Q: What does r²SCAN give for CrAs (P6_3/mmc)?
A: The largest atom-resolved magnetic moment is 2.84 μB, the net magnetization is 0.00 T, the magnitude of the spin polarisation P at the Fermi energy is 0.00 % and the energy change from FM to the most stable non-FM ordering is -26.2 meV per magnetic atom.
Experiment gives CrAs (phase not stated) an ordered moment of 1.7 μB (for Cr, helimagnetic, ambient pressure, neutron diffraction). Experiment gives CrAs (zincblende, F-43m) a saturation magnetisation of 0.704 T.

Q: What does r2SCAN+rVV10 give for CsTmCoS3 (Cmcm) (remark: 4f moments left out)?
A: The largest atom-resolved magnetic moment is 2.24 μB, the net magnetization is 0.00 T and the energy change from FM to the most stable non-FM ordering is -53 meV per magnetic atom.

Q: What does r²SCAN give for SrFe2O4 (Pnma)?
A: The largest atom-resolved magnetic moment is 3.87 μB, the net magnetization is 0.00 T and the energy change from FM to the most stable non-FM ordering is -131 meV per magnetic atom.

Task: estimate the r2SCAN+U result for CoGeNb2O8 (C2/m).
Answer: largest atom-resolved magnetic moment 2.59 μB, net magnetization 0.00 T and energy change from FM to the most stable non-FM ordering -6 meV per magnetic atom